Within r2SCAN+rVV10 on r2SCAN geometries, the recoil ejection of O from the surface of α-cristobalite SiO2(101) with 4.9 Si-CH3 per nm² (PKA: O with 2 O–Si bonds to the surface, depth from topmost atom: 2.45 Å, direction: outward normal, cell: 1.63 nm², temperature: 0 K) (remark: not checked against measurements) is found to have a frozen-atom removal energy (to take neutral O far away with every atom frozen) of 9.58 eV.
The recoil ejection of SiH from the surface of H-terminated Si(100)-(2×1) (one H per dimer atom) (kick 25° from the outward normal at a random open azimuth to the group SiH as a whole, which has 3 Si-Si bonds to the surface and whose Si lies 1.39 Å below the highest atom, 1.18 nm² cell at 0 K) was studied in r2SCAN+rVV10 on r2SCAN geometries (remark: the same calculation in r2SCAN missed its lab check on differences between elements' cohesive energies), where its frozen-atom removal energy (to take neutral SiH far away with every atom frozen) equals 7.25 eV.
The recoil ejection of GeH from the surface of Si0.5Ge0.5(100), with OH on each dimer's Si and H on its Ge, on alternate sides of the row (kick along the outward normal to the group GeH as a whole, which has 1 Ge-Ge and 2 Ge-Si bonds to the surface and whose Ge lies 2.12 Å below the highest atom, 1.22 nm² cell at 0 K) was studied in RPBE on r2SCAN geometries (remark: not checked against measurements), where its frozen-atom removal energy (to take neutral GeH far away with every atom frozen) equals 5.13 eV.